Calculated properties

Task: estimate the PBEsol result for a Pb-on-Al substitution (site 4 of 4) in Al₅Mn (P2₁/m, monoclinic) (substituted fraction x = 1/30).
Answer: substitution energy 1.11 eV

Task: estimate the r2SCAN result for a Ga-on-Ge substitution (site 3 of 3) in NiCo₇SiGe₃ (Pm, monoclinic) (substituted fraction x = 1/6) (remark: doubtful: it includes the strain energy of another functional's geometry).
Answer: substitution energy 0.04 eV

Q: What does SevenNet-0 (machine-learned potential) give for Ru substituting for Si (site 1 of 2) in kyanite (Al2SiO5) (P-1) (1 in 4)?
A: The substitution energy is 7.74 eV.

Q: What does PET-OMat-S (machine-learned potential) give for a Bi-on-Sr substitution in CuSr₂O₃ (Immm, orthorhombic) (substituted fraction x = 1/10)?
A: The substitution energy is 3.83 eV.

Task: estimate the LDA result for an In-on-Ge substitution (site 5 of 5) in SnGe₅ (P2₁, monoclinic) (substituted fraction x = 1/20).
Answer: substitution energy 0.53 eV

Task: estimate the HSE06 result for a Sb-on-Sn substitution in ZrSnCl₆ (R-3, rhombohedral) (substituted fraction x = 1/4) (remark: doubtful: it includes the strain energy of another functional's geometry).
Answer: substitution energy 2.46 eV

Q: What does r²SCAN+D3(BJ)-ATM give for an Ag-on-Au substitution in InAuHf (F-43m, cubic) (substituted fraction x = 1/16)?
A: The substitution energy is 1.48 eV.

Q: What does SOGGA give for a Mo-on-Mn substitution in β-Al₉Mn₃Si (substituted fraction x = 1/6) (remark: doubtful)?
A: The substitution energy is 0.60 eV.

Task: estimate the MACE-MPA-0 (machine-learned potential) result for Ga substituting for Si in Pd4Si (Fdd2) (1 in 6) (remark: doubtful: it relaxed to a cell whose proportions differ from the given one's by over 8%).
Answer: substitution energy 0.75 eV

Q: What does r2SCAN give for a Pb-on-As substitution (5-fold site) in LaAs₅ (P2₁/m, monoclinic) (substituted fraction x = 1/30)?
A: The substitution energy is 0.65 eV.

Task: estimate the BLYP result for a Ge-on-Cd substitution in rock-salt CdS (substituted fraction x = 1/27) (remark: doubtful: it includes the strain energy of another functional's geometry).
Answer: substitution energy 0.28 eV

Task: estimate the r²SCAN+D3(BJ)-ATM result for Zr substituting for Ag in chalcopyrite AgInS2 (I-42d) (1 in 10) (remark: doubtful: it includes the strain energy of another functional's geometry).
Answer: substitution energy -0.01 eV

Q: What does LDA give for a Br-on-Se substitution in orthorhombic GeSe (substituted fraction x = 1/16) (remark: doubtful)?
A: The substitution energy is -0.28 eV.

Task: estimate the r2SCAN result for a Ti-on-Mo substitution (site 1 of 5) in Mo₅WTa (I4mm, tetragonal) (substituted fraction x = 1/25).
Answer: substitution energy 0.12 eV

Task: estimate the r²SCAN+SOC result for a Ga-on-Al substitution in Al₃Cu₂RhHf₃ (P31m, trigonal) (substituted fraction x = 1/9) (remark: doubtful: it includes the strain energy of another functional's geometry).
Answer: substitution energy 0.10 eV

Q: What does PBEsol give for Si substituting for As (next to 1 Al and 3 Ga) in Ga5Al3As8 (P-4m2) (1 in 32) (remark: doubtful)?
A: The substitution energy is 1.50 eV.

Q: What does PBEsol give for a P-on-N substitution in Zr₂N₂Se (P6₃/mmc, hexagonal) (substituted fraction x = 1/16)?
A: The substitution energy is 3.88 eV.

Q: What does WC give for a Bi-on-Nb substitution (12-fold site) in Nb₅Te₄ (I4/m, tetragonal) (substituted fraction x = 1/15) (remark: doubtful: it includes the strain energy of another functional's geometry)?
A: The substitution energy is 2.96 eV.

Task: estimate the PBEsol result for a Ti-on-vanadium substitution (next to 3 Ge and 7 Si) in Mo₂V₂Ge₃Si₅ (Amm2, orthorhombic) (substituted fraction x = 1/6).
Answer: substitution energy -0.16 eV

Task: estimate the r²SCAN+rVV10 result for a Cl-on-O substitution in Sn₂OF₅ (C2/m, monoclinic) (substituted fraction x = 1/4).
Answer: substitution energy 3.97 eV

Q: What does PET-OMAD-S (machine-learned potential) give for a Re-on-Si substitution in Co₃Si (P6₃/mmc, hexagonal) (substituted fraction x = 1/6)?
A: The substitution energy is 1.10 eV.

Q: What does HSE06 give for a Hg-on-Ag substitution in chalcopyrite AlAgS₂ (substituted fraction x = 1/8) (remark: doubtful: it includes the strain energy of another functional's geometry)?
A: The substitution energy is 1.68 eV.

Q: What does SG4 give for Au substituting for Pt in La2PtCu3 (Fmmm) (1 in 6) (remark: doubtful: it includes the strain energy of another functional's geometry)?
A: The substitution energy is 0.48 eV.

Task: estimate the SG4 result for an I-on-Te substitution (site 4 of 6) in Ge₃Bi₂Te₆ (Cm, monoclinic) (substituted fraction x = 1/18) (remark: doubtful: it includes the strain energy of another functional's geometry).
Answer: substitution energy 0.18 eV